Relaxed structures from a DFT study of C on Si's site near the interface of SiO2 on 4H-SiC(1-100)

They can include metastable forms and reference structures, such as a clean host or a free molecule. Learned potentials proposed many of the starting structures, and made any amorphous part.

A periodic cell (C81H4O69Si111, charge -1, net moment 1 μB), relaxed in HSE06:
265
Lattice="12.3112 0 0 0 10.0772 0 -0.1149 0.7693 25.09" pbc="T T T"
Si 7.656 5.173 0.208
Si 4.548 5.289 0.193
C 7.792 7.079 0.213
C 4.633 7.206 0.162
H 3.045 10.061 0.194
C 1.513 7.198 0.264
Si 10.796 5.156 0.428
Si 1.503 5.307 0.366
C 10.771 7.047 0.398
C 6.101 4.585 1.056
Si 3.084 7.783 1.142
Si 6.192 7.778 1.068
Si 0.01 2.666 1.217
Si 6.12 2.7 1.153
Si 3.044 2.802 1.157
C 9.18 4.549 1.155
C 3.063 4.692 1.209
Si -0.005 7.772 1.22
Si 9.239 7.762 1.225
C 3.06 9.654 1.213
C 6.191 9.662 1.176
C 9.216 9.659 1.206
C 12.262 9.654 1.231
Si 9.211 2.704 1.256
C 0.038 4.555 1.268
Si 4.614 0.216 2.035
C 4.573 2.112 2.012
Si 1.523 0.214 2.087
Si 7.686 0.196 2.11
Si 10.744 0.193 2.129
C 1.553 2.123 2.089
C 7.653 2.092 2.081
C 10.762 2.086 2.1
Si 6.139 5.222 2.88
Si 9.209 5.213 2.949
C 6.174 7.123 2.857
C 3.093 7.155 2.909
Si 3.083 5.275 2.977
C -0.003 7.115 2.971
C 9.229 7.11 2.966
Si 0.02 5.223 3.065
Si 4.587 2.72 3.805
Si 7.669 2.71 3.843
C 4.623 4.606 3.795
C 7.661 4.596 3.808
C 10.743 4.589 3.848
Si 1.556 7.728 3.833
Si 7.683 7.736 3.824
Si 4.63 7.766 3.785
C 1.52 9.622 3.847
C 4.613 9.653 3.809
Si 10.762 2.707 3.866
Si 1.527 2.765 3.889
Si 10.766 7.729 3.865
C 7.683 9.625 3.858
C 10.751 9.619 3.874
C 1.601 4.7 4.014
Si -0.012 0.176 4.744
Si 3.06 0.19 4.706
Si 6.137 0.194 4.714
Si 9.217 0.179 4.748
C -0.017 2.078 4.735
C 3.06 2.083 4.701
C 6.124 2.084 4.691
C 9.209 2.075 4.727
C 1.919 5.383 5.385
Si 4.585 5.245 5.559
Si 7.648 5.22 5.594
Si 10.744 5.186 5.647
C 1.617 6.918 5.556
C 4.63 7.134 5.562
C 7.675 7.114 5.593
C 10.748 7.086 5.616
C 2.948 4.694 6.343
Si 2.992 2.758 6.441
Si 6.112 2.71 6.455
Si 9.206 2.695 6.504
Si 12.248 2.745 6.504
C 6.099 4.592 6.455
C 9.161 4.582 6.487
Si 0.013 7.612 6.483
Si 3.079 7.717 6.46
Si 9.219 7.724 6.492
Si 6.144 7.75 6.469
C -0.006 9.554 6.489
C 3.041 9.613 6.469
C 6.129 9.64 6.481
C 9.211 9.611 6.506
C 12.138 4.544 6.576
C 1.48 2.07 7.345
C 4.552 2.105 7.3
C 7.647 2.071 7.349
Si 4.571 10.27 7.337
C 10.733 2.032 7.403
Si 1.5 10.249 7.361
Si 10.76 10.221 7.39
Si 7.671 10.259 7.368
Si 2.983 5.232 8.203
Si 6.098 5.22 8.215
C 6.134 7.113 8.236
Si 9.193 5.207 8.262
Si 12.222 5.181 8.252
C 3.048 7.12 8.255
C 9.201 7.104 8.268
C 12.266 7.083 8.292
Si 1.468 2.691 9.105
Si 4.564 2.707 9.053
Si 7.646 2.701 9.111
C 1.463 4.575 9.133
C 4.559 4.595 9.11
C 7.626 4.587 9.09
Si 1.495 7.729 9.136
Si 4.606 7.728 9.121
Si 7.666 7.738 9.14
C 1.489 9.618 9.146
C 4.582 9.615 9.104
C 7.67 9.623 9.138
Si 10.732 2.698 9.175
C 10.69 4.587 9.243
Si 10.727 7.723 9.174
C 10.749 9.611 9.176
C 3.034 2.037 9.895
C 6.083 2.065 9.934
C 9.173 2.065 10.017
Si 3.045 10.22 9.99
Si 6.113 10.259 9.972
Si 9.207 10.262 10.032
C -0.029 2.084 10.099
Si -0.034 10.258 10.072
Si 7.628 5.225 10.828
Si 1.458 5.222 10.888
Si 4.614 5.213 10.933
C 1.503 7.114 10.919
C 4.649 7.107 10.909
C 7.665 7.125 10.927
Si 10.687 5.24 11.02
C 10.695 7.135 10.991
Si 3.015 2.69 11.585
Si 6.044 2.668 11.681
C 3.012 4.577 11.718
C 6.122 9.671 11.74
Si 9.188 2.68 11.779
C 6.174 4.541 11.823
C 9.091 4.559 11.788
Si -0.046 7.747 11.795
Si 3.094 7.685 11.751
Si 6.159 7.797 11.811
C 3.061 9.558 11.776
C 9.207 9.686 11.827
Si -0.03 2.741 11.905
C 12.247 4.636 11.92
Si 9.161 7.809 11.858
C -0.032 9.613 11.877
C 1.598 2.041 12.637
C 4.495 2.084 12.568
C 7.577 2.116 12.615
Si 4.576 10.272 12.626
Si 7.631 10.327 12.645
C 10.717 2.079 12.699
Si 1.557 10.213 12.67
Si 10.748 10.285 12.775
O 8.65 4.933 13.137
O 3.269 6.915 13.208
O 12.226 7.09 13.301
Si 2.972 5.325 13.416
O 6.369 7.505 13.445
Si 7.109 4.435 13.488
O 8.956 7.562 13.495
Si 0.072 5.495 13.596
H 10.654 2.469 13.723
O 2.105 2.514 13.92
O 7.27 2.825 13.852
H 4.619 9.826 14.033
Si 3.743 2.772 14.096
O 1.554 5.24 14.173
O 1.728 9.715 14.209
O 7.592 9.727 14.165
O 3.979 4.395 14.299
Si 7.642 8.102 14.311
O 10.813 9.836 14.359
O 6.594 5.11 14.829
O 11.392 5.088 14.81
O 4.175 2.09 15.472
O 2.788 7.74 15.742
Si 1.761 9.002 15.65
O 7.648 7.838 15.911
Si 11.183 9.421 15.881
O 0.235 8.537 15.955
Si 11.347 4.683 16.37
Si 6.1 5.155 16.356
O 11.029 3.099 16.461
O 5.075 6.408 16.462
O 9.958 8.682 16.602
O 2.288 10.093 16.742
O 11.51 0.623 16.798
Si 3.986 7.526 16.824
Si 4.194 2.839 16.902
O 5.483 3.785 16.95
O 2.957 3.856 17.116
O 10.139 5.448 17.103
O 4.629 9.023 17.077
O 0.455 4.926 17.15
O 7.436 5.257 17.209
Si 8.503 8.357 17.222
Si 11.702 2.036 17.473
O 0.939 2.424 17.724
Si 3.599 10.148 17.703
O 4.189 1.566 17.91
Si 1.535 3.925 17.854
Si 8.791 5.529 17.991
O 7.791 9.642 17.967
O 3.262 7.114 18.219
O 8.658 7.137 18.315
O 11.042 2.147 18.935
O 8.857 4.369 19.139
O 3.212 9.603 19.18
O 1.808 4.333 19.392
Si 8.022 10.208 19.505
Si 3.352 8.027 19.555
O 9.59 9.796 19.651
O 7.887 1.792 19.785
O 4.831 7.775 20.143
Si 8.547 3.262 20.315
O 11.718 8.192 20.366
Si 11.278 2.183 20.537
O 2.101 7.636 20.471
O 7.013 9.323 20.469
Si 10.681 9.393 20.769
Si 1.208 4.361 20.893
O 0.186 3.115 21.024
O 11.531 0.67 21.059
O 9.899 2.816 21.087
O 0.411 5.77 21.066
Si 0.635 7.377 21.087
Si 6.115 8.076 21.075
O 6.947 6.693 21.26
O 7.784 4.199 21.435
O 2.422 4.165 21.977
O 9.704 8.975 21.973
Si 7.814 5.66 22.18
O 9.257 6.43 22.364
O 5.484 8.361 22.523
O 0.652 7.928 22.588
Si 9.398 7.889 23.097
O 2.951 9 23.148
Si 2.735 4.526 23.53
Si 4.492 8.948 23.634
O 7.338 5.478 23.728
Si 1.424 8.814 23.68
O 0.78 10.322 23.721
O 4.09 5.434 23.773
O 5.002 10.505 23.75
O 7.677 0.909 23.888
O 10.521 0.886 23.931
O 8.021 8.238 23.925
O 1.454 5.436 23.952
H 10.773 5.5 24.109
O 10.667 8.107 24.079
Si 6.2 1.127 24.58
Si 12.006 1.058 24.614
Si 9.095 1.218 24.64
O 2.86 3.279 24.596
O -0.067 2.673 24.82
O 5.983 2.733 24.763
O 9.103 2.837 24.843

A periodic cell (C161H8O138Si223), relaxed in HSE06:
530
Lattice="12.3112 10.0772 0 -12.3112 10.0772 0 -0.1149 0.7693 25.09" pbc="T T T"
Si -4.68 5.167 0.203
Si 4.519 5.282 0.221
C -4.54 7.072 0.215
C 7.769 7.072 0.214
C -7.7 7.195 0.171
C 4.611 7.192 0.179
H -9.276 10.036 0.195
H 3.035 10.023 0.197
Si -4.687 15.244 0.201
Si 4.531 15.356 0.191
C 1.496 7.181 0.267
Si 1.484 15.371 0.333
C 1.496 17.263 0.256
Si -1.541 5.146 0.41
Si 1.481 5.295 0.366
C -1.561 7.035 0.392
Si -1.558 15.222 0.374
C -1.562 17.116 0.385
Si -9.251 7.767 1.147
Si -6.14 7.77 1.069
Si 6.172 7.77 1.072
Si 3.029 12.857 1.137
C -3.158 14.618 1.145
C -6.236 14.654 1.07
C 6.08 14.654 1.067
Si -3.12 2.698 1.247
Si -0.007 2.656 1.201
Si 3.027 2.792 1.161
C -3.152 4.542 1.15
C 3.021 4.681 1.249
Si -3.092 7.755 1.218
Si -0.025 7.757 1.208
Si 3.063 7.759 1.154
Si 9.219 7.756 1.216
C -9.267 9.639 1.219
C -0.072 9.633 1.219
C 3.049 9.625 1.22
C -6.139 9.654 1.179
C -3.115 9.651 1.202
C 6.175 9.654 1.18
C 9.2 9.653 1.201
Si -0.011 12.719 1.179
Si -6.213 12.769 1.156
Si -3.122 12.773 1.243
Si 6.102 12.768 1.153
C -0.005 14.608 1.192
C 3.038 14.752 1.2
Si -0.024 17.841 1.201
C -0.066 19.723 1.221
C 0.011 4.542 1.253
Si -7.714 10.282 2.038
Si 4.599 10.279 2.036
C -7.756 12.18 2.021
C 1.534 12.151 2.049
C 4.555 12.177 2.014
C -1.564 2.081 2.091
C 1.534 2.113 2.081
Si -10.805 10.285 2.073
Si -4.643 10.267 2.106
Si -1.585 10.262 2.113
Si 1.504 10.253 2.07
Si 7.671 10.267 2.106
Si 10.729 10.265 2.114
C -4.675 12.163 2.08
C -1.565 12.155 2.086
C 7.638 12.163 2.081
Si -6.196 5.216 2.887
Si -3.126 5.213 2.932
Si 6.112 5.218 2.888
C -6.158 7.115 2.865
C 3.063 7.139 2.937
C 6.154 7.116 2.867
Si -3.129 15.288 2.928
C 3.058 17.214 2.931
Si -0.011 5.212 3.03
Si 3.035 5.26 3.022
C -3.099 7.108 2.965
C -0.026 7.102 2.964
Si -0.025 15.275 2.961
Si 3.049 15.326 2.961
C -3.099 17.184 2.963
C -0.021 17.177 2.956
Si -1.565 2.705 3.847
C -4.661 4.594 3.811
C -1.584 4.59 3.829
C 4.591 4.598 3.815
Si -4.644 7.735 3.822
Si -1.561 7.735 3.849
Si 7.668 7.735 3.822
Si -7.704 7.752 3.792
Si 4.609 7.755 3.793
C -10.807 9.633 3.838
C -7.713 9.641 3.815
C 4.601 9.64 3.814
Si -7.739 12.787 3.809
Si -4.658 12.783 3.837
Si -1.566 12.776 3.844
Si 1.517 12.777 3.826
Si 4.573 12.782 3.805
Si 7.657 12.783 3.838
C -4.668 14.671 3.81
C -1.582 14.664 3.825
C 4.59 14.674 3.814
Si -1.559 17.808 3.847
Si 1.517 17.823 3.834
Si 1.516 2.744 3.872
Si 1.518 7.691 3.856
C -4.641 9.623 3.858
C -1.574 9.62 3.866
C 1.504 9.597 3.851
C 7.674 9.623 3.858
C 10.741 9.62 3.866
C 1.515 14.668 3.851
C 1.514 4.67 4.062
Si -0.026 0.186 4.73
C -0.026 2.08 4.717
Si -0.025 10.246 4.731
Si 3.049 10.245 4.707
Si -9.262 10.263 4.707
Si -6.186 10.266 4.714
Si -3.106 10.258 4.74
Si 6.128 10.264 4.713
Si 9.208 10.261 4.74
C -0.026 12.147 4.715
C 3.046 12.146 4.704
C -9.264 12.156 4.707
C -6.198 12.158 4.694
C -3.11 12.155 4.72
C 6.116 12.156 4.693
C 9.204 12.157 4.721
Si -4.631 5.227 5.59
Si -1.517 5.234 5.588
C 1.51 5.219 5.62
Si 4.535 5.236 5.573
C 1.514 6.905 5.617
C -7.711 7.122 5.577
C -4.641 7.119 5.596
C -1.564 7.116 5.614
C 4.601 7.124 5.574
C 7.668 7.119 5.596
Si -4.671 15.304 5.589
Si -1.58 15.3 5.6
Si 1.507 15.299 5.622
Si 4.596 15.302 5.587
C -1.564 17.191 5.616
C 1.513 17.194 5.614
C 0.139 4.667 6.395
C 2.872 4.667 6.394
Si -3.089 2.712 6.489
Si 0.003 2.744 6.465
Si 3.006 2.742 6.453
C -3.063 4.599 6.479
Si -6.178 7.748 6.475
Si -3.101 7.742 6.492
Si -0.013 7.686 6.498
Si 3.043 7.685 6.477
Si 6.132 7.744 6.473
C -9.266 9.629 6.48
C -6.184 9.639 6.484
C -3.098 9.629 6.506
C -0.015 9.592 6.493
C 3.033 9.592 6.473
C 6.133 9.63 6.481
C 9.219 9.638 6.507
Si -6.199 12.788 6.455
Si -3.106 12.779 6.491
Si -0.035 12.777 6.483
Si 3.043 12.775 6.47
Si 6.128 12.777 6.458
C -6.232 14.674 6.46
C -3.119 14.669 6.481
C -0.046 14.668 6.498
C 3.057 14.668 6.496
C 6.134 14.666 6.464
Si -3.102 17.823 6.493
Si -0.03 17.818 6.505
Si 3.06 17.817 6.484
C -0.027 19.706 6.499
Si 4.582 10.241 7.347
Si -7.733 10.275 7.347
C 4.587 12.142 7.319
C -7.748 12.184 7.31
C -4.656 12.16 7.346
C 7.672 12.16 7.346
C -1.536 2.117 7.38
C 1.497 2.078 7.356
Si -1.552 10.248 7.39
Si 1.507 10.246 7.371
Si -10.804 10.263 7.373
Si -4.641 10.266 7.368
Si 7.674 10.266 7.368
Si 10.763 10.281 7.389
C 1.497 12.145 7.353
C -1.56 12.153 7.389
Si -0.008 5.234 8.239
Si 3.009 5.231 8.24
C -6.166 7.118 8.241
C 6.141 7.118 8.241
Si -6.204 15.305 8.223
Si 6.127 15.302 8.228
Si -3.088 5.231 8.253
C -3.098 7.122 8.266
C -0.034 7.118 8.292
C 3.056 7.117 8.273
Si -3.109 15.306 8.257
Si -0.053 15.3 8.279
Si 3.055 15.298 8.279
C -3.102 17.199 8.265
C -0.039 17.194 8.287
C 3.061 17.193 8.269
Si 1.486 2.697 9.121
C -4.646 4.597 9.082
C 1.488 4.585 9.148
C 4.58 4.598 9.127
Si -7.689 7.735 9.135
Si 4.618 7.73 9.137
Si -4.635 7.75 9.145
Si 7.673 7.75 9.144
C -7.718 9.622 9.111
C -4.631 9.635 9.138
C 4.594 9.613 9.115
C 7.682 9.636 9.137
Si -7.73 12.789 9.064
Si -4.654 12.788 9.111
Si 1.486 12.77 9.119
Si 4.594 12.778 9.069
Si 7.668 12.788 9.111
C -4.667 14.675 9.082
C 1.487 14.662 9.143
Si 1.512 17.819 9.149
Si -1.549 2.72 9.171
C -1.558 4.609 9.172
Si -1.578 7.746 9.18
Si 1.512 7.746 9.153
C -10.811 9.629 9.151
C -1.552 9.635 9.171
C 1.501 9.63 9.154
C 10.76 9.644 9.166
Si -1.561 12.786 9.177
C -1.589 14.68 9.203
C 4.612 14.669 9.158
Si -1.582 17.829 9.177
C -9.262 12.123 9.902
C 3.053 12.122 9.901
C 6.112 12.148 9.944
C -6.211 12.151 9.938
Si -9.252 10.228 10.001
Si 3.06 10.226 10.002
Si -6.186 10.268 9.98
Si -3.095 10.275 10.036
Si 6.129 10.265 9.98
Si 9.22 10.278 10.034
C -3.12 12.158 10.007
C 9.204 12.162 10.001
C -0.013 2.098 10.1
Si -0.023 10.27 10.081
C -0.016 12.173 10.1
Si -0.022 20.349 10.08
Si -4.659 5.236 10.826
Si -4.67 15.314 10.826
Si 1.478 5.236 10.909
C -7.645 7.115 10.919
C -4.63 7.135 10.927
C 1.516 7.126 10.927
C 4.663 7.114 10.919
C 7.678 7.135 10.926
Si 1.479 15.311 10.909
C 1.516 17.202 10.925
Si 4.633 5.222 10.951
Si -1.584 5.258 10.993
C -1.601 7.15 10.985
Si -1.6 15.335 11.009
Si 4.65 15.298 10.967
C -1.603 17.23 10.983
Si -9.279 12.776 11.597
Si 3.035 12.777 11.596
C 3.03 4.587 11.727
C -6.174 9.682 11.745
C 6.138 9.681 11.745
Si -6.25 12.754 11.69
Si 6.069 12.755 11.694
C 3.034 14.665 11.728
C -3.186 4.563 11.754
Si 3.109 7.697 11.764
Si -6.135 7.808 11.819
Si -0.033 7.761 11.803
Si 6.173 7.807 11.819
C -9.237 9.568 11.782
C 3.075 9.569 11.783
C -3.09 9.698 11.826
C 9.222 9.699 11.824
Si -3.106 12.765 11.777
Si 9.213 12.763 11.772
C -6.116 14.627 11.825
C -3.2 14.644 11.767
C 6.212 14.628 11.835
Si -0.033 17.838 11.8
Si 3.11 17.773 11.763
Si -0.013 2.752 11.914
C -0.048 4.648 11.917
Si -3.138 7.821 11.864
C -0.019 9.626 11.878
Si -0.015 12.829 11.913
C -0.051 14.725 11.918
Si -3.14 17.9 11.861
C -0.019 19.702 11.877
C 1.613 2.05 12.642
Si -7.72 10.281 12.635
Si 4.593 10.282 12.635
C 1.614 12.129 12.64
C -7.799 12.17 12.574
C -4.713 12.203 12.613
C 4.516 12.172 12.573
C 7.606 12.203 12.613
C -1.577 2.088 12.7
Si -10.74 10.221 12.68
Si 1.571 10.223 12.68
Si -4.665 10.337 12.652
Si 7.649 10.337 12.651
C -1.58 12.166 12.7
Si -1.551 10.294 12.783
Si 10.761 10.294 12.783
O -3.606 4.948 13.109
O -3.632 15.026 13.116
O 3.281 6.923 13.215
O 3.281 17.001 13.214
O -0.083 7.099 13.301
O -0.082 17.176 13.299
Si 2.985 5.335 13.429
O -5.926 7.514 13.448
O 6.384 7.512 13.447
Si 2.986 15.412 13.431
O -3.343 7.574 13.495
Si -5.173 14.528 13.489
Si 7.165 14.528 13.493
O -3.343 17.651 13.492
Si 0.076 5.506 13.606
Si 0.077 15.583 13.606
H -1.648 2.481 13.723
H -1.65 12.558 13.723
O -5.008 12.918 13.848
O 2.121 2.526 13.921
O 2.122 12.606 13.918
O 7.326 12.918 13.851
H -7.679 9.831 14.04
H 4.635 9.833 14.041
Si -8.552 12.857 14.107
Si 3.761 12.859 14.106
O 1.561 5.248 14.171
O -10.574 9.715 14.21
O -4.704 9.736 14.168
O 1.738 9.718 14.21
O 7.608 9.735 14.167
O 1.561 15.326 14.172
O 3.994 4.404 14.305
Si -4.656 8.111 14.321
Si 7.655 8.11 14.319
O 3.998 14.482 14.305
O -1.489 9.838 14.358
O 10.822 9.839 14.359
O -5.671 5.124 14.827
O -0.914 5.092 14.812
O -5.699 15.2 14.822
O -0.917 15.168 14.808
O -8.12 12.169 15.475
O 4.19 12.166 15.473
O 2.799 7.744 15.742
Si 1.771 9.006 15.657
O 2.794 17.818 15.743
Si 1.769 19.081 15.658
O -4.653 7.842 15.915
O 7.655 7.841 15.912
Si -1.119 9.423 15.885
Si -1.122 19.5 15.886
O 0.244 8.538 15.951
O 0.24 18.615 15.951
Si -0.956 4.685 16.377
O -7.227 6.409 16.444
Si -0.956 14.765 16.374
Si -6.197 15.239 16.355
Si 6.119 15.24 16.352
O -1.274 3.101 16.458
O 5.085 6.412 16.46
O -1.277 13.182 16.461
O -2.348 8.688 16.602
O -2.353 18.766 16.601
O -10.012 10.098 16.741
O 2.299 10.101 16.739
Si -8.314 7.526 16.824
Si 3.995 7.528 16.829
O -0.789 10.706 16.79
O 11.519 10.703 16.795
Si -8.101 12.917 16.91
Si 4.212 12.917 16.906
O -6.815 13.866 16.942
O 5.5 13.864 16.931
O 2.969 3.852 17.117
O 0.468 4.926 17.147
O -2.163 5.449 17.11
O -7.674 9.022 17.075
O 4.636 9.024 17.083
O 2.973 13.932 17.113
O 0.473 15.006 17.135
O -2.157 15.533 17.113
O -4.865 5.267 17.215
Si -3.8 8.361 17.231
Si 8.506 8.361 17.23
O -4.855 15.336 17.196
Si -0.604 2.038 17.474
Si -0.602 12.116 17.473
O 0.944 2.423 17.723
Si -8.701 10.147 17.704
Si 3.607 10.151 17.707
O 0.946 12.504 17.717
Si 1.547 14.003 17.845
Si 1.545 3.922 17.854
O -8.107 11.642 17.912
O 4.206 11.645 17.912
Si -3.511 5.533 18
O -4.523 9.642 17.969
O 7.782 9.64 17.969
Si -3.51 15.61 17.994
O 3.265 7.114 18.219
O 3.277 17.186 18.218
O -3.641 7.141 18.322
O -3.649 17.217 18.318
O -1.269 2.146 18.934
O -1.264 12.216 18.933
O -3.453 4.371 19.146
O -3.456 14.448 19.142
O -9.096 9.6 19.178
O 3.205 9.606 19.179
O 1.816 4.325 19.393
O 1.812 14.412 19.383
Si -4.298 10.209 19.508
Si 8.01 10.208 19.506
Si -8.965 8.024 19.554
Si 3.34 8.03 19.555
O 9.579 9.795 19.647
O -2.731 9.796 19.653
O -4.43 11.87 19.787
O 7.879 11.869 19.787
O -7.495 7.772 20.164
O 4.812 7.782 20.158
Si -3.767 13.338 20.313
Si 8.544 13.336 20.315
O -0.608 8.186 20.373
O -0.614 18.259 20.368
Si -1.037 2.177 20.535
O 2.085 7.639 20.465
O -5.309 9.323 20.473
O 7.002 9.322 20.475
Si -1.035 12.256 20.535
O 2.084 17.716 20.458
Si -1.641 9.39 20.77
Si -1.644 19.466 20.764
Si 1.204 4.35 20.888
Si 1.208 14.43 20.88
O 0.185 3.104 21.026
O 0.19 13.183 21.02
O -2.416 2.81 21.087
O 0.404 5.758 21.058
Si 0.621 7.364 21.08
Si -6.203 8.077 21.081
Si 6.102 8.076 21.079
O -0.792 10.743 21.067
O 11.521 10.74 21.059
O -2.413 12.894 21.084
O 0.408 15.837 21.062
Si 0.621 17.445 21.076
O -5.37 6.693 21.265
O 6.927 6.687 21.257
O -4.535 14.27 21.437
O 7.776 14.269 21.44
O 2.416 4.158 21.982
O -2.624 8.969 21.973
O 9.682 8.98 21.97
O 2.43 14.231 21.959
Si -4.512 5.652 22.18
Si -4.519 15.732 22.174
O -3.069 6.419 22.381
O -3.08 16.51 22.366
O -6.825 8.358 22.539
O 5.481 8.351 22.539
O 0.641 7.895 22.593
O 0.638 17.991 22.583
Si -2.929 7.885 23.095
O -9.372 8.984 23.144
Si -2.937 17.97 23.089
O 2.938 8.976 23.153
Si 2.719 4.512 23.532
Si 2.739 14.59 23.508
Si -7.834 8.938 23.633
Si 4.477 8.931 23.638
O -4.998 5.47 23.73
Si 1.409 8.788 23.674
O -11.541 10.313 23.716
O 0.764 10.295 23.714
O -5.001 15.549 23.726
Si 1.41 18.88 23.666
O 4.062 5.427 23.806
O -7.339 10.499 23.763
O 4.976 10.491 23.765
O 4.09 15.497 23.773
O -4.301 8.238 23.934
O 8.003 8.24 23.932
O -1.816 10.94 23.925
O -4.661 10.978 23.888
O 7.655 10.979 23.888
O 10.504 10.958 23.926
O 1.458 15.503 23.925
O 1.436 5.415 23.961
H -1.562 5.482 24.095
O -1.657 8.102 24.077
H -1.623 15.58 24.052
O -1.664 18.191 24.07
Si -0.32 1.049 24.598
O 2.848 3.27 24.607
Si -0.327 11.108 24.593
Si -6.135 11.197 24.579
Si 6.179 11.194 24.578
Si -3.239 11.282 24.629
Si 9.077 11.288 24.629
O 2.854 13.344 24.581
O -0.079 2.664 24.811
O -0.09 12.724 24.791
O -6.35 12.804 24.769
O 5.964 12.801 24.767
O -3.226 12.902 24.835
O 9.085 12.908 24.838
